Simulation summary

Crystal; Method; Remark; Forward reaction barrier relative to the local minimum directly before the TS [eV]; Reverse barrier height measured from the first local minimum past the saddle point [eV]
reaction cyclo[C(CH3)CH2CH2CH2CH2]* → cyclo[C(CH3)CH2CH2CH2CH]* + H* on Al3Sc(111); non-spin-polarized r²SCAN+rVV10//rev-vdW-DF2; "the same calculation in rev-vdW-DF2 missed its lab check; these minima needn't be the lowest"; 0.557; 0.690
cleavage of adsorbed CNH into adsorbed CN and H on NiSi(010); non-spin-polarized r²SCAN+rVV10//rev-vdW-DF2; "the same calculation in rev-vdW-DF2 missed its lab check; these minima needn't be the lowest"; 0.847; 1.126
elementary step Mo(cyclo[C(CH₂)CHCHCHCHCH])(ads) → Mo(ads) + cyclo[C(CH₂)CHCHCHCHCH](ads) on the Mo(110) surface; non-spin-polarized r²SCAN+rVV10//rev-vdW-DF2 in VASP; "the same calculation in rev-vdW-DF2 missed its lab check; these minima needn't be the lowest"; 0.149; 0.545
reaction Ti(N(CH3)2)2Cl2* + H* → Ti(N(CH3)2)2Cl* + HCl* on C54-TiSi2(111); non-spin-polarized r²SCAN+rVV10//rev-vdW-DF2 in VASP; "the same calculation in rev-vdW-DF2 missed its lab check; these minima needn't be the lowest"; 1.928; 0.462